DFT results

[AK13] LiAuHg4In2S8 (space group Pm, monoclinic): electron effective mass = 0.35 m_e
[r2SCAN] Pb3SnSe2Te2 (space group Cm) (remark: doubtful): electron effective mass = 0.21 m_e
[r2SCAN] Ag2In2STe2Se (space group C2, monoclinic): electron effective mass = 0.08 m_e
[LDA] Ba2PbSc4O9 (space group R-3m, rhombohedral): electron effective mass = 0.53 m_e
[r2SCAN] Fr3HBrF (space group C2/m): electron effective mass = 0.52 m_e
[r2SCAN] Pb3Zn2S2Te3 (space group Cm, monoclinic) (remark: doubtful): electron effective mass = 0.43 m_e
[BLYP+D3] Al5P4Sb (space group I-4) (remark: doubtful): electron effective mass = 0.35 m_e
[r²SCAN+D4] MgAl2Se4 (space group R-3m, rhombohedral): electron effective mass = 0.21 m_e
[PBEsol] Al2Ge2O7 (space group C2/c, monoclinic): electron effective mass = 0.38 m_e
[LDA] CaInClBr2 (space group Cmcm, orthorhombic) (remark: doubtful): electron effective mass = 0.51 m_e
[r²SCAN+D3(BJ)] 2H-WS2 (remark: doubtful): electron effective mass = 0.53 m_e
[r2SCAN] Sr2InGa3O8 (space group R-3m, rhombohedral): electron effective mass = 0.30 m_e